1. orthorhombic RbKPb2Bi2 [No. 44]: r²SCAN+rVV10 energy width ΔE of the hyperbolic window 0.40 eV, mean imaginary part of the interband dielectric function from 800 to 2500 nm 35